Sn₁₂Au₄La in Im3̄, #204
functional: r²SCAN
mean Bader basin volume V_Bader of La: 26.9 Å^3
mean Bader basin volume V_Bader of Au: 25.8 Å^3
mean Bader basin volume V_Bader of Sn: 26.1 Å^3

AlZr₂C in R3̄m, #166
functional: r²SCAN
mean Bader basin volume V_Bader of Zr: 14.4 Å^3
mean Bader basin volume V_Bader of Al: 26.0 Å^3
mean Bader basin volume V_Bader of C: 14.4 Å^3

AlCu₃Ni₂ in Cmmm, #65
functional: r²SCAN
mean Bader basin volume V_Bader of Ni: 12.8 Å^3
mean Bader basin volume V_Bader of Cu: 12.2 Å^3
mean Bader basin volume V_Bader of Al: 5.8 Å^3

GaSc₂Si₂ in P4/mbm, #127
functional: r²SCAN
mean Bader basin volume V_Bader of Sc: 11.5 Å^3
mean Bader basin volume V_Bader of Ga: 20.1 Å^3
mean Bader basin volume V_Bader of Si: 21.8 Å^3

Ca₃Sr₂Ge₄ in P2₁/c, #14
functional: r²SCAN
mean Bader basin volume V_Bader of Sr: 21.7 Å^3
mean Bader basin volume V_Bader of Ca: 15.5 Å^3
mean Bader basin volume V_Bader of Ge: 40.1 Å^3

InAg₂Ca₃ in P4/mmm, #123
functional: r²SCAN
mean Bader basin volume V_Bader of Ca: 15.3 Å^3
mean Bader basin volume V_Bader of Ag: 35.1 Å^3
mean Bader basin volume V_Bader of In: 40.6 Å^3

PdNb₂Ta in P4mm, #99
functional: r²SCAN
mean Bader basin volume V_Bader of Ta: 16.7 Å^3
mean Bader basin volume V_Bader of Nb: 16.3 Å^3
mean Bader basin volume V_Bader of Pd: 19.7 Å^3

BiAgCaTe₃ in P2₁/m, #11
functional: r²SCAN+rVV10
mean Bader basin volume V_Bader of Ag: 21.0 Å^3
mean Bader basin volume V_Bader of Ca: 15.5 Å^3
mean Bader basin volume V_Bader of Bi: 25.5 Å^3
mean Bader basin volume V_Bader of Te: 40.8 Å^3

NaZnPO₄ (sodium zinc phosphate) in I4̄, #82
functional: r²SCAN
mean Bader basin volume V_Bader of Na: 9.0 Å^3
mean Bader basin volume V_Bader of Zn: 11.2 Å^3
mean Bader basin volume V_Bader of P: 2.8 Å^3
mean Bader basin volume V_Bader of O: 17.6 Å^3

Bi2CoPd3O8 in P-1
functional: r²SCAN+U
mean Bader basin volume V_Bader of Bi: 17.8 Å^3
mean Bader basin volume V_Bader of Co: 7.2 Å^3
mean Bader basin volume V_Bader of Pd: 13.9 Å^3
mean Bader basin volume V_Bader of O: 10.8 Å^3

In₂ZnAg₄ in C2/m, #12
functional: r²SCAN
mean Bader basin volume V_Bader of Ag: 19.0 Å^3
mean Bader basin volume V_Bader of Zn: 15.2 Å^3
mean Bader basin volume V_Bader of In: 21.6 Å^3

SmOBr (samarium oxybromide) in P4/nmm, #129
functional: r²SCAN+rVV10
mean Bader basin volume V_Bader of Sm: 16.4 Å^3
mean Bader basin volume V_Bader of O: 12.3 Å^3
mean Bader basin volume V_Bader of Br: 32.7 Å^3

Ag3NiSb3S8 in R-3m
functional: r²SCAN
mean Bader basin volume V_Bader of Ag: 17.9 Å^3
mean Bader basin volume V_Bader of Ni: 10.9 Å^3
mean Bader basin volume V_Bader of Sb: 18.7 Å^3
mean Bader basin volume V_Bader of S: 23.6 Å^3

OsTlOCl₄ in C2/m, #12
functional: r²SCAN+rVV10
mean Bader basin volume V_Bader of Tl: 26.4 Å^3
mean Bader basin volume V_Bader of Os: 12.2 Å^3
mean Bader basin volume V_Bader of O: 12.1 Å^3
mean Bader basin volume V_Bader of Cl: 25.8 Å^3

C18H20N4O8 in P-1
functional: r²SCAN+rVV10
mean Bader basin volume V_Bader of C: 8.9 Å^3
mean Bader basin volume V_Bader of H: 4.5 Å^3
mean Bader basin volume V_Bader of O: 17.5 Å^3
mean Bader basin volume V_Bader of N: 14.5 Å^3

ZnFe₄ in I4/m, #87
functional: r²SCAN
mean Bader basin volume V_Bader of Fe: 12.0 Å^3
mean Bader basin volume V_Bader of Zn: 12.6 Å^3